DFT results

- cubic ordered K<sub>1.5</sub>Na<sub>1.5</sub>AlF<sub>6</sub> [Ia-3d, cubic]: a learned potential, harmonic, on a structure that the potential relaxed and DFT didn't minimum optical mode frequency at Γ from a machine-learning force field (MLFF, imaginary modes negative) 59 cm⁻¹, highest Γ-point phonon frequency without LO-TO splitting (machine-learning potential) 643 cm⁻¹, lowest phonon frequency at cell-doubling wavevectors from a machine-learning potential (negative if imaginary) 53 cm⁻¹, wavenumber of the largest imaginary mode from a machine-learned force field (written as negative, 0 if absent) 0 cm⁻¹, phonon ω<sub>max</sub> (MLIP) 648 cm⁻¹, average vibrational frequency calculated with a machine-learned force field 281 cm⁻¹
- tetragonal Y<sub>2</sub>NiPd<sub>3</sub>Ge<sub>4</sub> [P-4m2, tetragonal], element: Y: a learned potential, harmonic, on a structure that the potential relaxed and DFT didn't minimum optical mode frequency at Γ from a machine-learning force field (MLFF, imaginary modes negative) 64 cm⁻¹, highest Γ-point phonon frequency without LO-TO splitting (machine-learning potential) 268 cm⁻¹, lowest phonon frequency at cell-doubling wavevectors from a machine-learning potential (negative if imaginary) 39 cm⁻¹, wavenumber of the largest imaginary mode from a machine-learned force field (written as negative, 0 if absent) 0 cm⁻¹, phonon ω<sub>max</sub> (MLIP) 269 cm⁻¹, average vibrational frequency calculated with a machine-learned force field 151 cm⁻¹
- hexagonal YPd<sub>3</sub>Cu<sub>2</sub> [P6/mmm, hexagonal], element: Y: PET-MAD, harmonic, on a structure that the potential relaxed and DFT didn't minimum optical mode frequency at Γ from a machine-learning force field (MLFF, imaginary modes negative) -52 cm⁻¹, highest Γ-point phonon frequency without LO-TO splitting (machine-learning potential) 283 cm⁻¹, lowest phonon frequency at cell-doubling wavevectors from a machine-learning potential (negative if imaginary) -62 cm⁻¹, wavenumber of the largest imaginary mode from a machine-learned force field (written as negative, 0 if absent) -62 cm⁻¹, phonon ω<sub>max</sub> (MLIP) 308 cm⁻¹
- orthorhombic Pb<sub>2</sub>SnF<sub>6</sub> [Pcca, orthorhombic]: a learned potential, harmonic, on a structure that the potential relaxed and DFT didn't minimum optical mode frequency at Γ from a machine-learning force field (MLFF, imaginary modes negative) -67 cm⁻¹, highest Γ-point phonon frequency without LO-TO splitting (machine-learning potential) 457 cm⁻¹, lowest phonon frequency at cell-doubling wavevectors from a machine-learning potential (negative if imaginary) -67 cm⁻¹, wavenumber of the largest imaginary mode from a machine-learned force field (written as negative, 0 if absent) -67 cm⁻¹, phonon ω<sub>max</sub> (MLIP) 475 cm⁻¹
- tetragonal RbMg<sub>4</sub>PbBi<sub>2</sub> [P4/mmm, tetragonal], element: Rb: PET-MAD, harmonic (on a structure that the potential relaxed and DFT didn't) minimum optical mode frequency at Γ from a machine-learning force field (MLFF, imaginary modes negative) 48 cm⁻¹, highest Γ-point phonon frequency without LO-TO splitting (machine-learning potential) 238 cm⁻¹, lowest phonon frequency at cell-doubling wavevectors from a machine-learning potential (negative if imaginary) 18 cm⁻¹, wavenumber of the largest imaginary mode from a machine-learned force field (written as negative, 0 if absent) 0 cm⁻¹, phonon ω<sub>max</sub> (MLIP) 269 cm⁻¹, average vibrational frequency calculated with a machine-learned force field 130 cm⁻¹
- ScIrH3 [P-3m1], element: H: PET-OMat, harmonic (on a structure that the potential relaxed and DFT didn't) minimum optical mode frequency at Γ from a machine-learning force field (MLFF, imaginary modes negative) 103 cm⁻¹, highest Γ-point phonon frequency without LO-TO splitting (machine-learning potential) 1898 cm⁻¹, lowest phonon frequency at cell-doubling wavevectors from a machine-learning potential (negative if imaginary) 64 cm⁻¹, wavenumber of the largest imaginary mode from a machine-learned force field (written as negative, 0 if absent) 0 cm⁻¹, phonon ω<sub>max</sub> (MLIP) 1898 cm⁻¹, average vibrational frequency calculated with a machine-learned force field 702 cm⁻¹
- AuSn2 [Pa-3]: a learned potential, harmonic, on a structure that the potential relaxed and DFT didn't minimum optical mode frequency at Γ from a machine-learning force field (MLFF, imaginary modes negative) 33 cm⁻¹, highest Γ-point phonon frequency without LO-TO splitting (machine-learning potential) 161 cm⁻¹, lowest phonon frequency at cell-doubling wavevectors from a machine-learning potential (negative if imaginary) 19 cm⁻¹, wavenumber of the largest imaginary mode from a machine-learned force field (written as negative, 0 if absent) -7 cm⁻¹, phonon ω<sub>max</sub> (MLIP) 161 cm⁻¹
- triclinic SrS<sub>3</sub>O<sub>10</sub> [P1, triclinic]: a learned potential, harmonic, on a structure that the potential relaxed and DFT didn't minimum optical mode frequency at Γ from a machine-learning force field (MLFF, imaginary modes negative) 66 cm⁻¹, highest Γ-point phonon frequency without LO-TO splitting (machine-learning potential) 1452 cm⁻¹, lowest phonon frequency at cell-doubling wavevectors from a machine-learning potential (negative if imaginary) 4 cm⁻¹, wavenumber of the largest imaginary mode from a machine-learned force field (written as negative, 0 if absent) 0 cm⁻¹, phonon ω<sub>max</sub> (MLIP) 1475 cm⁻¹, average vibrational frequency calculated with a machine-learned force field 530 cm⁻¹
- rhombohedral ordered Na<sub>2.5</sub>Li<sub>0.5</sub>AlF<sub>6</sub> [R3, rhombohedral]: a learned potential, harmonic, on a structure that the potential relaxed and DFT didn't minimum optical mode frequency at Γ from a machine-learning force field (MLFF, imaginary modes negative) 71 cm⁻¹, highest Γ-point phonon frequency without LO-TO splitting (machine-learning potential) 694 cm⁻¹, lowest phonon frequency at cell-doubling wavevectors from a machine-learning potential (negative if imaginary) 45 cm⁻¹, wavenumber of the largest imaginary mode from a machine-learned force field (written as negative, 0 if absent) 0 cm⁻¹, phonon ω<sub>max</sub> (MLIP) 696 cm⁻¹, average vibrational frequency calculated with a machine-learned force field 298 cm⁻¹
- tetragonal KCu<sub>4</sub>Se<sub>4</sub> [I4/m, tetragonal], element: K: a learned potential, harmonic, on a structure that the potential relaxed and DFT didn't minimum optical mode frequency at Γ from a machine-learning force field (MLFF, imaginary modes negative) 39 cm⁻¹, highest Γ-point phonon frequency without LO-TO splitting (machine-learning potential) 231 cm⁻¹, lowest phonon frequency at cell-doubling wavevectors from a machine-learning potential (negative if imaginary) 23 cm⁻¹, wavenumber of the largest imaginary mode from a machine-learned force field (written as negative, 0 if absent) 0 cm⁻¹, phonon ω<sub>max</sub> (MLIP) 239 cm⁻¹, average vibrational frequency calculated with a machine-learned force field 132 cm⁻¹
- tetragonal Sc<sub>2</sub>Zr<sub>5</sub>Ir<sub>3</sub> [P4/mbm, tetragonal], element: Sc: a learned potential, harmonic, on a structure that the potential relaxed and DFT didn't minimum optical mode frequency at Γ from a machine-learning force field (MLFF, imaginary modes negative) 35 cm⁻¹, highest Γ-point phonon frequency without LO-TO splitting (machine-learning potential) 237 cm⁻¹, lowest phonon frequency at cell-doubling wavevectors from a machine-learning potential (negative if imaginary) 25 cm⁻¹, wavenumber of the largest imaginary mode from a machine-learned force field (written as negative, 0 if absent) 0 cm⁻¹, phonon ω<sub>max</sub> (MLIP) 244 cm⁻¹, average vibrational frequency calculated with a machine-learned force field 143 cm⁻¹
- hexagonal YMg<sub>5</sub> [P6/mmm, hexagonal], element: Y: PET-MAD, harmonic, on a structure that the potential relaxed and DFT didn't minimum optical mode frequency at Γ from a machine-learning force field (MLFF, imaginary modes negative) -51 cm⁻¹, highest Γ-point phonon frequency without LO-TO splitting (machine-learning potential) 352 cm⁻¹, lowest phonon frequency at cell-doubling wavevectors from a machine-learning potential (negative if imaginary) -46 cm⁻¹, wavenumber of the largest imaginary mode from a machine-learned force field (written as negative, 0 if absent) -51 cm⁻¹, phonon ω<sub>max</sub> (MLIP) 376 cm⁻¹